Computed values

* the gas-phase reaction Ge(NEtMe)2 → GeH(NEtMe) + MeN=CHMe: ωB97M(2)//PBE0-D3(BJ) (remark: not checked against measurements) reaction enthalpy at 298 K 124.1 kJ mol⁻¹
* amorphous In-Zn oxide (In:Zn = 2:1), O atom (bonded to 4 In; 2.90 Å from the defect) at an O vacancy (charge +2; the missing O was bonded to 4 In; nearest metals In at 2.0 Å, In at 2.1 Å, In at 2.3 Å, In at 2.6 Å and In at 3.4 Å): r2SCAN (remark: not checked against measurements; a learned potential made the glass; without the cell's charged background, about 0.2 eV higher per unit of positive charge; with the core hole its sign may differ) initial-state O 1s core-level shift (CLS) from the mean O binding energy in the defect-free film -0.50 eV, defect-induced initial-state shift in the O 1s binding energy of the same atom -0.02 eV
* cyclopentadienyl dissociation to cyclo[CCHCHCHCH] + H on CoSi$_2$(110) (Co/Si-terminated, all species adsorbed): optB88-vdW//rev-vdW-DF2 (remark: not checked against measurements) reaction energy E$_{rxn}$, non-interacting separate adsorbates 0.40 eV
* hcp Ru(0001) / ~5 Å melt-quenched TiN / hcp Ru(0001) junction, lowest total energy among 3 small samples, stack order bottom → top, close-packed rows aligned parallel: RPBE (remark: the same calculation in r2SCAN missed its lab check; a learned potential made the glass; the film has reacted with the leads) unrelaxed work of separation at the weakest rigid cut 3.44 J/m^2, W$_{sep}$ (relaxed) at the weakest rigid cut 2.46 J/m^2, rigid W$_{sep}$ between the lower Ru and the TiN 3.44 J/m^2, rigid W$_{sep}$ at the TiN/upper Ru interface 3.97 J/m^2
* gas-phase dissociative electron attachment e⁻ + In(NHMe) → In + NHMe⁻: ωB97M-V//ωB97X-D3(BJ) (remark: not checked against measurements) thermodynamic energy threshold E$_{thr}$ at 0 K 2.28 eV
* isolated C⁰–W⁰ atom pair, lowest-energy electronic solution found, vs. two non-interacting atoms: scalar-relativistic CCSD(T) (remark: not checked against measurements) potential energy of interaction with the atoms 0.5 Å apart 673.7 eV, potential energy of interaction with the atoms 0.6 Å apart 374.4 eV, potential energy of interaction with the atoms 0.7 Å apart 213.7 eV
* alpha-quartz silica, C$_{Si}$–S$_{O}$ pair, q = 0: r2SCAN (remark: such values missed their lab check) initial-state shift in O 1s core-electron binding energy (ΔCEBE) from its perfect-crystal value, for a single atom 3.7 Å from the defect center -0.03 eV, initial-state shift in O 1s core-electron binding energy (ΔCEBE) from its perfect-crystal value, for a single atom 3.9 Å from the defect center 0.00 eV, initial-state shift in O 1s core-electron binding energy (ΔCEBE) from its perfect-crystal value, for a single atom 4.0 Å from the defect center 0.14 eV
* an O vacancy near the interface of HfO2/SiO2 on Si(110), 2.5 Å into the amorphous SiO2 from interface 1, the upper (110) face of Si against SiO2, at a site bonded to 2 Si: HSE06 (remark: one site in one model; one charge is only metastable; not converged with the cell's size; this method missed its lab check) ε(+1/0) − E$_{VBM}$, Si -1.98 eV, energy from the +1/0 defect level up to the conduction band minimum of silicon 3.10 eV, defect level (+1/0) above E$_V$ of a-SiO$_2$ 1.64 eV, trap depth below the conduction band of amorphous SiO$_2$, +1/0 transition 5.83 eV, defect level (+1/0) above E$_V$ of a-HfO$_2$ 0.87 eV, trap depth below the conduction band of amorphous HfO$_2$, +1/0 transition 4.68 eV
* loss of O⁻ from GaOBr on gas-phase electron attachment to leave neutral GaBr: ωB97M-V//ωB97X-D3(BJ) (remark: not checked against measurements; unsure, as CCSD(T) disagrees) thermodynamic energy threshold E$_{thr}$ at 0 K 1.47 eV
* gas-phase dissociative electron attachment e⁻ + ZnMe(CH2tBu) → Zn(CH2tBu) + CH3⁻: PBE0-D3(BJ)//ωB97X-D3(BJ) (remark: not checked against measurements) thermodynamic energy threshold E$_{thr}$ at 0 K 3.07 eV
* Langmuir–Hinshelwood step CH$_3$CH$_2$OH* + F* → CH$_3$CH$_2$O* + HF* on the (110) surface of Mo precovered with 10.7 F per nm², in-plane cell area 1.12 nm²: r2SCAN+rVV10//rev-vdW-DF2 (remark: the same calculation in rev-vdW-DF2 missed its lab check on clean surfaces' barriers; the layer rearranges into a higher form than its reference, and a lower one may exist; the layer has a lower arrangement that the search missed) reaction barrier referenced to the separately adsorbed reactants 0.85 eV
* IrAl (No. 221), freestanding (110) thin film (t = 1.91 nm), thickness of 9 atomic planes: PBEsol on rescaled r2SCAN geometries (remark: not checked against measurements) energy per atom relative to the bulk crystal at 0 K 0.177 eV per atom, excess energy per unit nominal surface area at 0 K 2.02 J/m^2
* isolated Ge⁰–Re⁰ atom pair, lowest-energy electronic solution found, vs. two non-interacting atoms: scalar-relativistic PBE0 (remark: not checked against measurements; lacks spin-orbit coupling, which matters here) potential energy of interaction with the atoms 1.6 Å apart 9.845 eV, potential energy of interaction with the atoms 1.8 Å apart 1.411 eV, potential energy of interaction with the atoms 2 Å apart -1.891 eV, potential energy of interaction with the atoms 2.2 Å apart -2.844 eV
* AlN(0001) slab in which three of every four top aluminum atoms carry NH$_2$ and the fourth carries NH$_3$, reaction N-H* + Ru(C6H6)(chd) → N-Ru(chd)(C6H6·H)* (Ru(C6H6)(chd) = (benzene)(1,3-cyclohexadiene)ruthenium), A = 1.00 nm² per cell: HSE06-D3(BJ)//r2SCAN+rVV10 (remark: not checked against measurements; the polar slab has an unscreened field) E(adsorbed products) − E(separated reactants) 2.06 eV
* hydroxylated α-Al$_2$O$_3$(0001) (15.3 bridging OH/nm²), C atom (in C7H9Ru; bonded to 2 H and 2 C) of the adsorbed product of the step O-H* + Ru(EtCp)2 → O-Ru(EtCp)* + EtCpH, at a coverage of 0.73/nm²: PBEsol ΔSCF on r2SCAN+rVV10 geometries (remark: its lab check passed, but had no case like this; the product may have lower forms) C 1s binding energy (referenced to the vacuum level of the adsorbate-free surface, calibrated to one measured line) 289.39 eV
* aqueous [GeF(OH)4]⁻, trigonal bipyramidal, singlet: ωB97M-V/SMD//B3LYP-D4 with 12 explicit outer waters total charge on the outer waters from IAO population analysis -0.23 e
* a 5-atom Mo cluster on Cu(100), unreacted with the surface: r2SCAN+rVV10 (remark: this method missed its lab check; rests on an intact structure that is metastable against reacting with the surface; the program warned about an electronic state) energy of the heaped or upright form less the flat-lying form -0.04 eV
* bare TiN(100), etch step HF(g) → F (on 1 Ti) + H (on 1 N) (HF splitting its H-F bond, starting over Ti and N), 1.16 nm² cell: RPBE//r2SCAN+rVV10 (remark: not checked against measurements) energy of reaction, separated reactants to product -0.73 eV
* pseudomorphic AlAs on GaAs(001), mean line of the regular As atoms inside the AlAs in a stack: HSE06 ΔSCF (remark: one small model of the interface; includes this model's interface dipole) arsenic 3d binding energy minus its average over the interior of the GaAs -0.09 eV
* anatase TiO2 with 1 Zr for Ti in 16 formula units, stress-free, space group P-4m2, the ideal anatase cell's axes a ≤ b, single domain at 0 K and fixed strain: r2SCAN+rVV10 with PBEsol's Born charges and ε∞ (remark: this method missed its lab check) effective dielectric constant along the b axis over a ±1 MV/cm field range 62.5, field-induced polarization along b at 1 MV/cm 5.44 μC/cm2, b-axis energy storage density (ESD) at 1 MV/cm 2.70 J/cm³
* Ru on Mo's site in free-standing monolayer 2H-MoTe2: r2SCAN+rVV10 (remark: such values missed their lab check) transition level ε(0/1-) measured from the VBM 1.08 eV, transition level ε(0/1-) measured down from the CBM 0.09 eV, CTL (0/-1) w.r.t. vacuum -4.00 eV
* β-silicon nitride, B$_{Si}$–H$_{i}$ pair, charge -1, spin 1/2, about C1 symmetry, nucleus: N with 3 Si at 1.73 to 1.76 Å, 2.46 Å from the atom with the most spin: PBEsol on HSE06 geometries (remark: this charge is never the stable one) a$_{iso}$(¹⁴N) 3.76 MHz, b(¹⁴N) in A∥ = a + 2b 2.64 MHz, ¹⁴N NQCC -2.13 MHz, Voronoi spin population of the atom 0.046 electrons
* pair of bare Cu(111) and, as its reference, amorphous HfO$_2$ with 6.7 OH/nm², initial uptake of (cyclopentadienyl)tris(dimethylamido)hafnium after the inhibitor acetylacetone (enol) (100 Pa; a layer with a one-molecule gap in each cell wherever it stays), under 10 Pa of precursor: transition-state theory on r2SCAN+rVV10 (no better than guessing on published processes) (remark: this method missed its lab check on sticking probabilities; first steps on ideal surfaces, not a film's selectivity; one patch of a glass that a learned potential made; the limits are for a further step that takes 1 s or no time; this approach missed its lab check on selectivity; uptake on Cu(111) is rough; uptake on HfO2 is rough) lower estimate of log10 of the relative uptake rate, Cu(111) vs. HfO$_2$, at T = 150 °C -0.6, lower estimate of log10 of the relative uptake rate, Cu(111) vs. HfO$_2$, at T = 250 °C -2.9, lower estimate of log10 of the relative uptake rate, Cu(111) vs. HfO$_2$, at T = 350 °C -4.4, log10(uptake rate on Cu(111) / uptake rate on HfO$_2$) at 150 °C, upper limit 11.3, log10(uptake rate on Cu(111) / uptake rate on HfO$_2$) at 250 °C, upper limit 9.0, log10(uptake rate on Cu(111) / uptake rate on HfO$_2$) at 350 °C, upper limit 7.4
* Mo$_2$CoB$_2$ (No. 71), (011) surface orientation, in-plane transport direction orthogonal to [100], no grain boundaries, purely diffuse surface scattering: r2SCAN + a Boltzmann size-effect model (remark: not checked against measurements; its bulk resistivity comes from a calculation that missed its lab check) thin-film resistivity at 295 K and 5 nm thickness 36.1 micro-ohm cm, thin-film resistivity at 295 K and 10 nm thickness 29.9 micro-ohm cm, thin-film resistivity at 295 K and 20 nm thickness 26.6 micro-ohm cm